Crystal, Symmetry, System, Functional, Remark, Extrinsic diffusion activation energy (fixed vacancy concentration) [eV]
nickel monoaluminide, Pm-3m, "vacancy-mediated Mg diffusion, occupying the Al lattice site, associated with a missing Al atom", RPBE on r2SCAN geometries, the same calculation in r2SCAN missed its lab check; an upper bound, 1.69
zirconium nitride, Fm-3m, "vacancy-mediated Co diffusion, occupying the N lattice site, associated with a missing N atom", PBEsol on r2SCAN geometries, the same calculation in r2SCAN missed its lab check, 2.89
scandium trialuminide, Pm-3m, "vacancy-mediated Au diffusion, occupying the Al lattice site, associated with a missing Al atom", PBEsol on r2SCAN geometries, the same calculation in r2SCAN missed its lab check, 1.24
niobium nitride, P-6m2, "vacancy-mediated Mo diffusion, occupying the Nb lattice site, associated with a missing Nb atom", r2SCAN, this method missed its lab check, 3.17